First-principles data

At the r2SCAN meta-GGA level, CsKPuF6 [P-31c] shows a sizes of spin moments (with spin-orbit coupling, Pu) of 3.36 μB and a net spin moment (with spin-orbit coupling) of 3.86 μB per formula unit.

At the r2SCAN meta-GGA level, monoclinic NaGaP [#12] shows an electron mass (along b) of 0.15 m_e, an electron mass (at 2° from a) of 0.22 m_e and an electron mass (at 2° from the normal to the ab plane) of 0.50 m_e.

At the r2SCAN meta-GGA level, orthorhombic Mn₂TeSe₂ [#71] shows a site moments (Mn) of 4.01 μB, a site moments (Te) of -0.19 μB and a site moments (Se) of -0.11 μB.

According to r2SCAN meta-GGA, KNa2OsO5 [Immm] has a sizes of spin moments (with spin-orbit coupling, Os) of 0.28 μB.

At the r2SCAN meta-GGA level, Ba2In2Sn5 [P4/mmm] shows an absorption of a small sphere in water (400 to 700 nm) of 15 μm²/μm³ and an absorption of a small sphere in water (700 to 1350 nm) of 3.2 μm²/μm³.

According to r2SCAN+rVV10 shifted to the HSE06 gap, monoclinic CsKTiSe₃ [#12] has a refractive index at long wavelengths of 2.15, an electronic permittivity of 4.62, a refractive index at 589 nm of 2.40, a birefringence at long wavelengths of 0.215, a birefringence at 589 nm of 0.246 and an onset of direct absorption at 1 per μm of 2.18 eV.

At the HSE06 hybrid DFT level, monoclinic Sr₂PtCmO₆ [#14] shows a calculated band gap of 0.0 eV.

According to r2SCAN meta-GGA, tetragonal BaSm₂PdO₅ [#127] has a hole mass (in the ab plane) of 4.0 m_e and a hole mass (along c) of 3.1 m_e.